{"formula": "Ce2Ni3Si5", "sg": "Ibam, #72", "xc": "DFT (r2SCAN)", "remark": "metallic, and in good metals electrons carry most of the heat", "bulk over shear modulus": 1.54, "longitudinal sound speed [km/s]": 6.13, "transverse sound speed [km/s]": 3.62, "mean sound speed [km/s]": 4.01, "Debye temperature [K]": 478, "minimum lattice thermal conductivity [W/(m K)]": 1.2}
{"formula": "HoMn2Ge2", "sg": "I4/mmm, #139", "xc": "DFT (r2SCAN)", "remark": "metallic, and in good metals electrons carry most of the heat", "bulk over shear modulus": 1.72, "longitudinal sound speed [km/s]": 4.44, "transverse sound speed [km/s]": 2.54, "mean sound speed [km/s]": 2.82, "Debye temperature [K]": 321, "minimum lattice thermal conductivity [W/(m K)]": 0.78}
{"formula": "C2H5LiO2", "sg": "Pbca, #61", "xc": "r2SCAN+rVV10", "bulk over shear modulus": 2.32, "longitudinal sound speed [km/s]": 4.64, "transverse sound speed [km/s]": 2.43, "mean sound speed [km/s]": 2.72, "Debye temperature [K]": 408, "minimum lattice thermal conductivity [W/(m K)]": 1.3}
{"formula": "SrMg5Bi4", "sg": "P-3m1", "xc": "r2SCAN+rVV10", "bulk over shear modulus": 2.01, "longitudinal sound speed [km/s]": 3.37, "transverse sound speed [km/s]": 1.84, "mean sound speed [km/s]": 2.06, "Debye temperature [K]": 198, "minimum lattice thermal conductivity [W/(m K)]": 0.41}